GGA-PBEsol run on Mo2N (R-3m), uniaxially strained by -0.75% along [0001] finished: lattice parameter a = 2.879 Å, lattice parameter c = 14.65 Å, crystallographic density Dx = 9.751 g/cm^3, mean nearest-neighbour (NN) spacing = 2.123 Å, min. Mo–1NN distance = 2.123 Å, maximum first-shell Mo–neighbour separation r_max = 2.123 Å [lab value: unstrained Mo2N (fcc, Fm-3m): density = 9.46 g/cm³]
GGA-PBEsol run on BaSrCu4O4 (I-4m2) finished: lattice parameter a = 5.580 Å, lattice parameter c = 9.894 Å, crystallographic density Dx = 5.856 g/cm^3, mean nearest-neighbour (NN) spacing = 1.968 Å
GGA-PBE run on CoAgAl (I4mm), uniaxially strained by -1.6% along [001] finished: lattice parameter a = 2.940 Å, lattice parameter c = 9.675 Å, crystallographic density Dx = 7.698 g/cm^3, mean nearest-neighbour (NN) spacing = 2.516 Å, min. Al–1NN distance = 2.398 Å, maximum first-shell Al–neighbour separation r_max = 2.398 Å
GGA-PBEsol run on PtPd3Ge4 (Pm), (001) in-plane biaxial strain of -2% finished: lattice parameter a = 5.605 Å, b-axis length = 3.547 Å, lattice parameter c = 6.311 Å, crystallographic density Dx = 10.65 g/cm^3, mean nearest-neighbour (NN) spacing = 2.471 Å, min. Pt–1NN distance = 2.471 Å
r²SCAN run on Co4NiSi10 (Immm) finished: lattice parameter a = 3.761 Å, b-axis length = 5.316 Å, lattice parameter c = 18.83 Å, crystallographic density Dx = 5.075 g/cm^3, mean nearest-neighbour (NN) spacing = 2.290 Å, min. Co–1NN distance = 2.281 Å
PBE+U run on V2MnO3F3 (Pmn21) finished: lattice parameter a = 9.350 Å, b-axis length = 4.726 Å, lattice parameter c = 4.795 Å
r²SCAN run on HfSiO4 (P-6m2) finished: lattice parameter a = 5.809 Å, lattice parameter c = 9.411 Å, crystallographic density Dx = 3.267 g/cm^3, mean nearest-neighbour (NN) spacing = 1.694 Å, min. O–1NN distance = 1.607 Å, maximum first-shell O–neighbour separation r_max = 1.936 Å [lab value: HfSiO4 (hafnon, zircon type, I41/amd): density = 7 g/cm³]
r²SCAN run on In2GaTe2Se (Immm) finished: lattice parameter a = 4.213 Å, b-axis length = 6.109 Å, lattice parameter c = 12.63 Å, crystallographic density Dx = 6.473 g/cm^3, mean nearest-neighbour (NN) spacing = 2.923 Å, min. Ga–1NN distance = 2.950 Å